DFT results

crystal, symmetry, case, method, result
magnesium zinc oxide MgZn2O3, "I-4m2, No. 119", -1% (001) biaxial strain, LDA, "energy relative to the unstrained cell 0.666 meV/atom; mean in-plane stress, positive in tension -0.930 GPa"
magnesium selenide, "P42/mnm, No. 136", [001]–[110] shear strain: +3.38%, r2SCAN, energy relative to the unstrained cell 1.442 meV/atom; shear stress 0.504 GPa